1. monoclinic Sn5Se6 (space group C2/m): r²SCAN bulk modulus 40 GPa
2. monoclinic Ga4NbO8 (space group C2/m): r²SCAN average volume per atom 11 Å3/atom
3. rhombohedral MgCN2 (space group R-3m): HSE HSE06-calculated position of the strongest infrared absorption line 2155 cm⁻¹, integrated molar absorption coefficient of the strongest IR line at the HSE06 level 2715 km/mol per formula unit, volume-normalized sum of all IR mode intensities calculated with HSE06 96.19 km/mol per Å³, fraction of the total IR intensity in the strongest line (HSE06) 65 %, frequency of the highest optical mode at Γ calculated with the HSE06 hybrid functional, neglecting LO–TO splitting 2155 cm⁻¹
4. monoclinic RbAlP (space group C2/m): r²SCAN formation energy per atom -0.6 eV per atom
5. orthorhombic Na3VO4 (space group Pmn21): r²SCAN total magnetic moment per atom 0.0 μ_B/atom
6. orthorhombic Ca5Al2 (space group Ibam), (101) surface: r²SCAN surface energy per unit area 0.6 J m⁻²
7. NiAuSn (space group Pnma), (212) surface, no spin: r²SCAN surface energy per unit area 1.1 J m⁻²
8. tetragonal ZnIn2SnP4 (space group I-4), (123) surface: r²SCAN surface energy per unit area 0.9 J m⁻²
9. tetragonal LaMg4Ni2 (space group P42/mnm): r²SCAN modulus of rigidity (G) 23 GPa, Young modulus 60 GPa
10. monoclinic LiFeSiO4 (space group Pc): r²SCAN+U bulk modulus 64 GPa
11. monoclinic VMoF6 (space group C2/m): r²SCAN average volume per atom 14 Å3/atom
12. Ga2GeTe (space group I-42d): r²SCAN calculated bandgap energy 0.7 eV